When the hafnium platinum nickel silicide Hf2PtNiSi2 (R3m, No. 160) (on the lattice of Ti2PtNiSi2) is calculated with r2SCAN meta-GGA, the Voigt–Reuss–Hill shear modulus is 100.7 GPa, the E_Hill is 267.1 GPa, the second-order elastic constant C11 is 388.1 GPa, the second-order elastic constant C12 is 196.3 GPa and the second-order elastic constant C13 is 184.1 GPa.

We ran SevenNet-l3i5 (machine-learned potential) on the Ta-Nb-Zn compound TaNbZn6 (P4/mmm, No. 123) and found that its Voigt–Reuss–Hill shear modulus is 42.56 GPa, its E_Hill is 115.5 GPa, its second-order elastic constant C11 is 168.7 GPa, its second-order elastic constant C12 is 116.4 GPa, its second-order elastic constant C13 is 116.5 GPa and its second-order elastic constant C33 is 169.5 GPa.

When the Nb-V-Co compound NbV4Co (F-43m, No. 216) is calculated with PET-OMat-S (machine-learned potential), the Voigt–Reuss–Hill shear modulus is 49.69 GPa, the E_Hill is 135.6 GPa, the second-order elastic constant C11 is 222.9 GPa, the second-order elastic constant C12 is 138.9 GPa, the second-order elastic constant C44 is 55.57 GPa and the Voigt-Reuss-Hill Poisson ratio ν_VRH is 0.365.

When Lu2Si2Se7 (C2/m, No. 12) is calculated with DFT (PBEsol), the Voigt–Reuss–Hill shear modulus is 20.40 GPa, the E_Hill is 53.31 GPa, the Voigt-Reuss-Hill Poisson ratio ν_VRH is 0.306, the polycrystalline P-wave velocity is 3.680 km s⁻¹ and the shear sound speed (polycrystalline) is 1.944 km s⁻¹.

When NdSiO (C2/m, No. 12) is calculated with SevenNet-0 (machine-learned potential) (remark: not the ground state), the Voigt–Reuss–Hill shear modulus is 34.29 GPa, the E_Hill is 89.10 GPa, the highest zone-center phonon frequency of the computed cell is 387.0 cm^-1, the Voigt-Reuss-Hill Poisson ratio ν_VRH is 0.299, the polycrystalline P-wave velocity is 4.676 km s⁻¹ and the shear sound speed (polycrystalline) is 2.503 km s⁻¹.

We ran DFT (PBEsol) on the zirconium manganese gallium silicide ZrMn6GaSi5 (P-6m2, No. 187) and found that its Voigt–Reuss–Hill shear modulus is 123.2 GPa, its E_Hill is 297.4 GPa, its second-order elastic constant C11 is 311.2 GPa, its second-order elastic constant C12 is 83.60 GPa, its second-order elastic constant C13 is 81.47 GPa and its second-order elastic constant C33 is 423.8 GPa.

When LiScHf2O6 (R3) is calculated with DFT (PBEsol), the Voigt–Reuss–Hill shear modulus is 83.18 GPa, the E_Hill is 210.1 GPa, the second-order elastic constant C11 is 267.7 GPa, the second-order elastic constant C12 is 108.3 GPa and the second-order elastic constant C13 is 88.01 GPa.

When Ga2Ir4Mg4SiGe (I4mm, No. 107) is calculated with PET-OMat-S (machine-learned potential), the Voigt–Reuss–Hill shear modulus is 48.46 GPa, the E_Hill is 126.5 GPa, the second-order elastic constant C11 is 206.8 GPa, the second-order elastic constant C12 is 54.07 GPa, the second-order elastic constant C13 is 68.75 GPa and the second-order elastic constant C33 is 178.3 GPa.

When NaCaSbCl6 (P312) is calculated with PET-OMat-S (machine-learned potential), the Voigt–Reuss–Hill shear modulus is 6.85 GPa, the E_Hill is 18.03 GPa, the second-order elastic constant C11 is 33.20 GPa, the second-order elastic constant C12 is 17.18 GPa, the second-order elastic constant C13 is 9.53 GPa and the second-order elastic constant C33 is 18.65 GPa.

When Lu3Sb2Te (P63/mmc, No. 194) is calculated with PET-MAD-S 1.6 (machine-learned potential), the Voigt–Reuss–Hill shear modulus is 42.21 GPa, the E_Hill is 104.5 GPa, the second-order elastic constant C11 is 110.8 GPa, the second-order elastic constant C12 is 38.46 GPa, the second-order elastic constant C13 is 47.46 GPa and the second-order elastic constant C33 is 109.6 GPa.

When NaRuS3 (R-3) is calculated with MACE-MPA-0 (machine-learned potential), the Voigt–Reuss–Hill shear modulus is 6.21 GPa, the E_Hill is 17.26 GPa, the second-order elastic constant C11 is 54.69 GPa, the second-order elastic constant C12 is 30.92 GPa, the second-order elastic constant C13 is 15.94 GPa and the second-order elastic constant C33 is 26.61 GPa.

We ran PET-OMat-S (machine-learned potential) on MgCs2ClI3 (Immm, No. 71) and found that its Voigt–Reuss–Hill shear modulus is 5.83 GPa, its E_Hill is 15.17 GPa, its Voigt-Reuss-Hill Poisson ratio ν_VRH is 0.300, its polycrystalline P-wave velocity is 2.295 km s⁻¹, its shear sound speed (polycrystalline) is 1.227 km s⁻¹ and its Debye temperature derived from elastic moduli is 116.3 K.

We ran PET-OMat-S (machine-learned potential) on Cr3Pd (Pm-3n) (on the lattice of V3Pd) and found that its Voigt–Reuss–Hill shear modulus is 49.66 GPa, its E_Hill is 130.5 GPa, its second-order elastic constant C11 is 240.8 GPa, its second-order elastic constant C12 is 54.64 GPa, its second-order elastic constant C44 is 31.70 GPa and its Voigt-Reuss-Hill Poisson ratio ν_VRH is 0.314.

When the hafnium arsenide Hf5As4 (I4/m, No. 87) is calculated with PET-OMAD-S (machine-learned potential), the Voigt–Reuss–Hill shear modulus is 34.48 GPa, the E_Hill is 90.72 GPa, the second-order elastic constant C11 is 110.7 GPa, the second-order elastic constant C12 is 75.50 GPa, the second-order elastic constant C13 is 56.00 GPa and the second-order elastic constant C33 is 142.1 GPa.

When Al2In4Sb3As3 (P3m1, No. 156) is calculated with PET-MAD-S 1.6 (machine-learned potential), the Voigt–Reuss–Hill shear modulus is 25.17 GPa, the E_Hill is 65.02 GPa, the second-order elastic constant C11 is 85.38 GPa, the second-order elastic constant C12 is 36.93 GPa, the second-order elastic constant C13 is 28.97 GPa and the second-order elastic constant C33 is 108.8 GPa.

When Al6N3PAs2 (P3m1, No. 156) is calculated with PET-OMAD-S (machine-learned potential), the Voigt–Reuss–Hill shear modulus is 35.59 GPa, the E_Hill is 95.86 GPa, the second-order elastic constant C11 is 143.1 GPa, the second-order elastic constant C12 is 75.77 GPa, the second-order elastic constant C13 is 82.20 GPa and the second-order elastic constant C33 is 179.8 GPa.

When MoCo5 (Cmmm) (on the lattice of FeCo5) is calculated with MACE-MPA-0 (machine-learned potential), the Voigt–Reuss–Hill shear modulus is 124.8 GPa, the E_Hill is 320.3 GPa, the Voigt-Reuss-Hill Poisson ratio ν_VRH is 0.283, the polycrystalline P-wave velocity is 6.516 km s⁻¹, the shear sound speed (polycrystalline) is 3.585 km s⁻¹ and the Debye temperature derived from elastic moduli is 532.8 K.

When MgNaSbI6 (P312, No. 149) is calculated with r2SCAN meta-GGA, the Voigt–Reuss–Hill shear modulus is 7.28 GPa, the E_Hill is 18.91 GPa, the second-order elastic constant C11 is 31.69 GPa, the second-order elastic constant C12 is 13.51 GPa and the second-order elastic constant C13 is 8.79 GPa.

When the manganese sulfide MnS (P42/mnm, No. 136) (on the lattice of CdS) is calculated with DFT (PBEsol), the Voigt–Reuss–Hill shear modulus is 17.08 GPa, the E_Hill is 43.41 GPa, the second-order elastic constant C11 is 49.04 GPa, the second-order elastic constant C12 is 19.32 GPa, the second-order elastic constant C13 is 21.44 GPa and the second-order elastic constant C33 is 64.00 GPa.

We ran PET-OMat-S (machine-learned potential) on In2Mg4AsPN8 (Pm, No. 6) and found that its Voigt–Reuss–Hill shear modulus is 74.61 GPa, its E_Hill is 188.5 GPa, its Voigt-Reuss-Hill Poisson ratio ν_VRH is 0.263, its polycrystalline P-wave velocity is 7.222 km s⁻¹, its shear sound speed (polycrystalline) is 4.094 km s⁻¹ and its Debye temperature derived from elastic moduli is 580.9 K.

We ran MACE-MPA-0 (machine-learned potential) on Nb6MoPd (Cmmm) and found that its Voigt–Reuss–Hill shear modulus is 50.68 GPa, its E_Hill is 139.9 GPa, its Voigt-Reuss-Hill Poisson ratio ν_VRH is 0.381, its polycrystalline P-wave velocity is 5.394 km s⁻¹, its shear sound speed (polycrystalline) is 2.369 km s⁻¹ and its Debye temperature derived from elastic moduli is 306.9 K.

When CoMgCl3I (P1, No. 1) is calculated with PET-OMat-S (machine-learned potential), the Voigt–Reuss–Hill shear modulus is 3.53 GPa, the E_Hill is 8.58 GPa, the Voigt-Reuss-Hill Poisson ratio ν_VRH is 0.214, the polycrystalline P-wave velocity is 1.949 km s⁻¹, the shear sound speed (polycrystalline) is 1.176 km s⁻¹ and the Debye temperature derived from elastic moduli is 119.2 K.

When Ba2Hg2AsSbF2 (P4mm) is calculated with PET-MAD-S 1.6 (machine-learned potential) (remark: doubtful: the cell is unstable against strain in DFT), the Voigt–Reuss–Hill shear modulus is 16.46 GPa, the E_Hill is 43.32 GPa, the second-order elastic constant C11 is 76.49 GPa, the second-order elastic constant C12 is 20.61 GPa, the second-order elastic constant C13 is 32.86 GPa and the second-order elastic constant C33 is 40.41 GPa.

When antifluorite Li2S is calculated with MACE-MPA-0 (machine-learned potential), the Voigt–Reuss–Hill shear modulus is 31.60 GPa, the E_Hill is 74.36 GPa, the second-order elastic constant C11 is 78.07 GPa, the second-order elastic constant C12 is 18.46 GPa, the second-order elastic constant C44 is 32.85 GPa and the Voigt-Reuss-Hill Poisson ratio ν_VRH is 0.177.